Calculated properties

WSnO4 [Pnna], +2.4% shear strain between [010] and [001]
functional: HSE06
remark: doubtful: the differences between the cells may be largely numerical noise or rounding
theoretical energy gap: 2.16 eV
experiment: unstrained WSnO4 (α, orthorhombic, Pnna): band gap = 1.7 eV

Ti3NbCoAl5 [P4mm], -1% uniaxial strain along [001]
functional: r²SCAN
volume per atom: 15.1 Å^3/atom

NiCo6Ag [P4/mmm], at 9 GPa
functional: r²SCAN
net magnetic moment μ: 1.49 μB per atom

tetragonal NbPt2Ni [I4/mmm, No. 139]
functional: rev-vdW-DF2
ΔHf: -0.60 eV per atom